Q: What does PBEsol on HSE06 geometries give for an O vacancy (charge +2; 1.0 Å into the amorphous InGaZn4O7 from the interface; nearest its centre are Zn at 2.1 Å, O at 2.6 Å and O at 2.8 Å) in a stack of amorphous InGaZn4O7 capped with amorphous Al2O3 (remark: atoms' shifts narrowly missed their lab check; one small model of the interface; includes a wider rearrangement of the stack)?
A: The initial-state Al 2p XPS shift produced by the defect at a single atomic site 3.1 Å from its center is 0.37 eV, the defect-induced initial-state O 1s binding-energy shift for one atom 3.1 Å from the defect center (lower-valued of 2 site types at that distance) is 0.26 eV, the initial-state O 1s BE shift due to the defect for the atom with the higher of 2 distinct values 3.1 Å from its center is 0.39 eV, the initial-state contribution to the defect-induced O 1s binding-energy shift ΔEB, averaged over 2 atoms at a distance of 3.2 Å from the defect center is 0.18 eV, the initial-state Ga 2p XPS shift produced by the defect at a single atomic site 3.2 Å from its center is 0.11 eV and the initial-state O 1s XPS shift produced by the defect at a single atomic site 3.3 Å from its center is 0.10 eV.

Task: estimate the PBEsol on HSE06 geometries result for an As dangling bond (backed by one Al, one Ga and one In) with added OH (charge 0; 0.6 Å into the In0.5Ga0.5As from the interface; nearest its centre are O at 0.6 Å, H at 1.1 Å and As at 1.5 Å) in a stack of Al2O3 on In0.5Ga0.5As(001) with As termination (remark: atoms' shifts narrowly missed their lab check; one small model of the interface; the alloy is an ordered stand-in).
Answer: initial-state Al 2p XPS shift produced by the defect at a single atomic site 3.9 Å from its center 0.06 eV, initial-state In 3d XPS shift produced by the defect at a single atomic site 4.0 Å from its center 0.04 eV, initial-state O 1s XPS shift produced by the defect at a single atomic site 4.2 Å from its center -0.07 eV, initial-state O 1s XPS shift produced by the defect at a single atomic site 4.4 Å from its center -0.01 eV, defect-induced initial-state O 1s binding-energy shift for one atom 4.5 Å from the defect center (lower-valued of 2 site types at that distance) -0.05 eV and initial-state O 1s BE shift due to the defect for the atom with the higher of 2 distinct values 4.5 Å from its center 0.02 eV